First-principles data

Q: What does BLYP give for the (11-20) surface of ZrWN2 (P-6m2) (5.5 Å film) (remark: doubtful: it includes the strain energy of another functional's geometry)?
A: The surface energy γ is 0.3 J m-2.

Q: What does revPBE give for the (001) surface of Hf2NbN3 (Immm) (19.0 Å film) (remark: doubtful: it includes the strain energy of another functional's geometry)?
A: The surface energy γ is 2.5 J m-2.

Task: estimate the DFT (PBEsol) result for the (001) rutile GeO2 surface (8.7 Å thin film).
Answer: surface energy γ 2.1 J m-2

Q: What does DFT (PBE) give for the (111) intermetallic NiAg3 surface (Pm-3m, cubic) (6.9 Å thin film)?
A: The surface energy γ is 0.9 J m-2.

Q: What does DFT (PBEsol) give for the (100) intermetallic PdNiSn2 surface (Pmn2_1, orthorhombic) (5.8 Å thin film)?
A: The surface energy γ is 1.3 J m-2.

Q: What does RPBE give for the (110) surface of ZrSiO4 (I41/amd) (7.1 Å film) (remark: doubtful: it includes the strain energy of another functional's geometry)?
A: The surface energy γ is 1.0 J m-2.

Q: What does DFT (PBEsol) give for the (110) intermetallic TaNbW3 surface (I4mm, tetragonal) (6.8 Å thin film) (remark: doubtful: it includes the strain energy of another functional's geometry)?
A: The surface energy γ is 3.3 J m-2.

Q: What does DFT (PBEsol) give for the (10-10) hexagonal CdSe surface (3.7 Å thin film)?
A: The surface energy γ is 0.3 J m-2.

Q: What does DFT (PBEsol) give for the (010) AsGa3P2 surface (Imm2, orthorhombic) (11.7 Å thin film)?
A: The surface energy γ is 0.9 J m-2.

Task: estimate the DFT (PBE) result for the (0001) surface of Y2O3 (R-3c) (14.9 Å film) (remark: doubtful: it includes the strain energy of another functional's geometry).
Answer: surface energy γ 1.4 J m-2
Experiment gives Y2O3 (cubic, Ia-3) a mean surface energy of 1.66 J/m² (surface enthalpy).

Task: estimate the DFT (PBE) result for the (001) intermetallic Cu3Al2 surface (C2/m, monoclinic) (12.7 Å thin film) (remark: doubtful: it includes the strain energy of another functional's geometry).
Answer: surface energy γ 1.4 J m-2

Q: What does DFT (PBE) give for the (100) β-Sn-type InSb surface (9.0 Å thin film)?
A: The surface energy γ is 0.3 J m-2.

Task: estimate the r2SCAN meta-GGA result for the (100) surface of AuPS4 (I-4) (16.4 Å film) (remark: doubtful: it includes the strain energy of another functional's geometry).
Answer: surface energy γ -0.2 J m-2

Q: What does DFT (PBEsol) give for the (11-20) ordered NaTa0.5Nb0.5O3 surface (R-3, rhombohedral) (8.2 Å thin film)?
A: The surface energy γ is 1.2 J m-2.

Q: What does DFT (PBE) give for the (100) intermetallic Hf4AgIn surface (C2/m, monoclinic) (5.8 Å thin film)?
A: The surface energy γ is 2.7 J m-2.

Q: What does TPSS give for the (100) OSTh surface (P4/nmm, tetragonal) (3.9 Å thin film) (remark: doubtful: it includes the strain energy of another functional's geometry)?
A: The surface energy γ is 0.6 J m-2.